Computed values

WSeS (space group P-6m2, no. 187)
functional: HSE06 with spin–orbit coupling
undoped conductivity over relaxation time (c, 900 K): 0.0013 ×10¹⁸ per Ω m s

YInSe2 (yttrium indium selenide) (space group R-3m, no. 166)
functional: HSE06 with spin–orbit coupling
undoped conductivity over relaxation time (a, 600 K): 0.00011 ×10¹⁸ per Ω m s
undoped conductivity over relaxation time (a, 900 K): 0.0082 ×10¹⁸ per Ω m s
undoped conductivity over relaxation time (c, 600 K): 0.00022 ×10¹⁸ per Ω m s
undoped conductivity over relaxation time (c, 900 K): 0.015 ×10¹⁸ per Ω m s

Ag3SnP7 (silver tin phosphide) (space group P21/m, no. 11)
functional: r2SCAN with spin–orbit coupling
remark: The undoped crystal's own electrons and holes change the coefficient by 10 μV/K or more up to 10¹⁸ per cm³ at 600 K and up to 10¹⁹ at 900 K, and the second set's often at heavier doping and lower temperature too. Those values hang on the gap, and on giving electrons and holes the same relaxation time. r2SCAN usually makes a gap too narrow. HSE06 gives these bands a gap of 1.09 eV
undoped conductivity over relaxation time (300 K): 3e-06 ×10¹⁸ per Ω m s

Sr6GaN5 (strontium gallium nitride) (space group P63/mcm, no. 193)
functional: HSE06 with spin–orbit coupling
undoped conductivity over relaxation time (600 K): 8.9e-05 ×10¹⁸ per Ω m s

ordered Ga0.2Al0.8Sb (space group Imm2, no. 44)
functional: HSE06 with spin–orbit coupling
undoped conductivity over relaxation time (600 K): 1.1e-05 ×10¹⁸ per Ω m s

Ba2YInSe5 (barium yttrium indium selenide) (space group Cmc21, no. 36)
functional: HSE06 with spin–orbit coupling
undoped conductivity over relaxation time (a, 900 K): 4.4e-05 ×10¹⁸ per Ω m s
undoped conductivity over relaxation time (b, 900 K): 1.6e-05 ×10¹⁸ per Ω m s
undoped conductivity over relaxation time (c, 900 K): 2.6e-05 ×10¹⁸ per Ω m s

Mg2HgZn2Se5 (magnesium mercury zinc selenide) (space group I-4m2, no. 119)
functional: HSE06 with spin–orbit coupling
undoped conductivity over relaxation time (900 K): 6.2e-05 ×10¹⁸ per Ω m s

anti-Ruddlesden-Popper Sr4Sb2O (space group I4/mmm)
functional: HSE06 with spin–orbit coupling
undoped conductivity over relaxation time (600 K): 7.1e-06 ×10¹⁸ per Ω m s

HgCd2O3 (mercury cadmium oxide) (space group Imm2, no. 44)
functional: HSE06 with spin–orbit coupling
undoped conductivity over relaxation time (300 K): 0.0096 ×10¹⁸ per Ω m s
undoped conductivity over relaxation time (600 K): 0.36 ×10¹⁸ per Ω m s
undoped conductivity over relaxation time (900 K): 1.4 ×10¹⁸ per Ω m s

cubic K2PtBr6 (space group Fm-3m)
functional: HSE06 with spin–orbit coupling
undoped conductivity over relaxation time (900 K): 7.8e-05 ×10¹⁸ per Ω m s

orpiment (As2S3)
functional: r2SCAN with spin–orbit coupling
undoped conductivity over relaxation time (best conducting, 900 K): 3.4e-05 ×10¹⁸ per Ω m s
undoped conductivity over relaxation time (second, 900 K): 2.1e-05 ×10¹⁸ per Ω m s
undoped conductivity over relaxation time (third, 900 K): 1.8e-05 ×10¹⁸ per Ω m s

BaB2Se6 (space group Cmce, no. 64)
functional: r2SCAN with spin–orbit coupling
undoped conductivity over relaxation time (a, 900 K): 1.6e-05 ×10¹⁸ per Ω m s
undoped conductivity over relaxation time (b, 900 K): 1.6e-05 ×10¹⁸ per Ω m s
undoped conductivity over relaxation time (c, 900 K): 3.4e-05 ×10¹⁸ per Ω m s

beta-ZrI2
functional: HSE06 with spin–orbit coupling
undoped conductivity over relaxation time (a, 300 K): 2.5e-05 ×10¹⁸ per Ω m s
undoped conductivity over relaxation time (b, 300 K): 1.1e-05 ×10¹⁸ per Ω m s

Ir2ZnB2 (iridium zinc boride) (space group I4/mmm, no. 139)
functional: HSE06 with spin–orbit coupling
undoped conductivity over relaxation time (300 K): 99 ×10¹⁸ per Ω m s
undoped conductivity over relaxation time (600 K): 110 ×10¹⁸ per Ω m s
undoped conductivity over relaxation time (900 K): 120 ×10¹⁸ per Ω m s

Rh2WO6 (rhodium tungsten oxide) (space group P42/mnm, no. 136)
functional: HSE06 with spin–orbit coupling
undoped conductivity over relaxation time (600 K): 8.5e-05 ×10¹⁸ per Ω m s

Ca5P3F (space group P63/mcm)
functional: HSE06 with spin–orbit coupling
undoped conductivity over relaxation time (900 K): 0.0021 ×10¹⁸ per Ω m s

K5Te3 (potassium telluride) (space group I4/m, no. 87)
functional: r2SCAN with spin–orbit coupling
remark: The undoped crystal's own electrons and holes change the coefficient by 10 μV/K or more up to 10¹⁹ per cm³ at 300 K, up to 10²¹ at 600 K and up to 10²¹ at 900 K, and the second set's often at heavier doping and lower temperature too. Those values, of which some even have their sign reversed, hang on the gap, and on giving electrons and holes the same relaxation time. r2SCAN usually makes a gap too narrow. HSE06 gives these bands a gap of 0.74 eV; The holes are so heavy that they may hop rather than move in bands, which the calculation assumes
undoped conductivity over relaxation time (a, 900 K): 0.089 ×10¹⁸ per Ω m s

Cu2HfSe3 (space group C2/m)
functional: r2SCAN with spin–orbit coupling
remark: The undoped crystal's own electrons and holes change the coefficient by 10 μV/K or more up to 10¹⁸ per cm³ at 600 K and up to 10¹⁹ at 900 K, and the second set's often at heavier doping and lower temperature too. Those values, of which some even have their sign reversed, hang on the gap, and on giving electrons and holes the same relaxation time. r2SCAN usually makes a gap too narrow
undoped conductivity over relaxation time (best conducting, 300 K): 5.7e-06 ×10¹⁸ per Ω m s
undoped conductivity over relaxation time (second, 300 K): 1.3e-06 ×10¹⁸ per Ω m s

InSb3S6 (space group P21/m, no. 11)
functional: r2SCAN with spin–orbit coupling
remark: The undoped crystal's own electrons and holes change the coefficient by 10 μV/K or more up to 10¹⁸ per cm³ at 900 K, and the second set's often at heavier doping and lower temperature too. Those values hang on the gap, and on giving electrons and holes the same relaxation time. r2SCAN usually makes a gap too narrow. HSE06 gives these bands a gap of 1.73 eV
undoped conductivity over relaxation time (600 K): 3.7e-05 ×10¹⁸ per Ω m s

CuMg14AlO16 (copper magnesium aluminum oxide) (space group Pmmm, no. 47)
functional: r2SCAN with spin–orbit coupling
remark: The undoped crystal's own electrons and holes change the coefficient by 10 μV/K or more up to 10¹⁸ per cm³ at 900 K, and the second set's often at heavier doping and lower temperature too. Those values hang on the gap, and on giving electrons and holes the same relaxation time. r2SCAN usually makes a gap too narrow. HSE06 gives these bands a gap of 2.64 eV
undoped conductivity over relaxation time (600 K): 6.7e-05 ×10¹⁸ per Ω m s

IrSi3P3 (space group P21)
functional: HSE06 with spin–orbit coupling
undoped conductivity over relaxation time (best conducting, 900 K): 9.4e-05 ×10¹⁸ per Ω m s
undoped conductivity over relaxation time (second, 900 K): 4e-05 ×10¹⁸ per Ω m s
undoped conductivity over relaxation time (third, 900 K): 1.7e-05 ×10¹⁸ per Ω m s

CuLa3GeS7 (space group P63, no. 173)
functional: r2SCAN with spin–orbit coupling
undoped conductivity over relaxation time (900 K): 2.6e-05 ×10¹⁸ per Ω m s

hexagonal Ge2Sb2Te5 (space group P-3m1, no. 164)
functional: r2SCAN with spin–orbit coupling
remark: The undoped crystal's own electrons and holes change the coefficient by 10 μV/K or more up to 10¹⁸ per cm³ at 300 K, up to 10¹⁹ at 600 K and up to 10²⁰ at 900 K, and the second set's often at heavier doping and lower temperature too. Those values hang on the gap, and on giving electrons and holes the same relaxation time. r2SCAN usually makes a gap too narrow. HSE06 gives these bands a gap of 0.25 eV
undoped conductivity over relaxation time (a, 900 K): 5.4 ×10¹⁸ per Ω m s
undoped conductivity over relaxation time (c, 600 K): 0.33 ×10¹⁸ per Ω m s
undoped conductivity over relaxation time (c, 900 K): 1.8 ×10¹⁸ per Ω m s

In4Ba5Te4S7 (space group Imm2, no. 44)
functional: r2SCAN with spin–orbit coupling
undoped conductivity over relaxation time (c, 900 K): 0.00015 ×10¹⁸ per Ω m s